Formula & System & Theory & Remark & Result \\
\hline
reaction Mo(CH2CHCH2)Cp(CO)2* → Mo(CH2CCH2)Cp(CO)2* + H* on Mo(321) precovered with 10.8 O per nm² & lateral cell area: 1.67 nm² & harmonic transition-state theory on RPBE//rev-vdW-DF2 & an adsorbed state may be short-lived; it may split as it lands; may be too fast, as any rise to the separated fragments isn't counted; the reactant is unbound in this method, so this means little & log10(k1/s⁻¹), forward step, T = 200 °C -5.3; log10(k1/s⁻¹), forward step, T = 300 °C -2.2; log10(k1/s⁻¹), forward step, T = 400 °C 0.0 \\
reaction Ru(dmpd)2* + O* → Ru(dmpd)* + CH3C(CH2)CHC(CH2)(CH3)O* on Ru(10-15) precovered with 5.9 O per nm² & 1.69 nm² cell, dmpd: 2,4-dimethylpentadienyl & harmonic transition-state theory on r2SCAN+rVV10//rev-vdW-DF2 & the same calculation in rev-vdW-DF2 missed its lab check on clean surfaces' barriers; the layer rearranges into a higher form than its reference, and a lower one may exist; the search may have missed a lower arrangement of the layer; DFT didn't follow the whole path; may be too fast, as any rise to the separated fragments isn't counted & log10 of the forward rate constant in s⁻¹ at 200 °C, per site at unit coverages -3.1; log10 of the forward rate constant in s⁻¹ at 300 °C, per site at unit coverages 0.0; log10 of the forward rate constant in s⁻¹ at 400 °C, per site at unit coverages 2.2 \\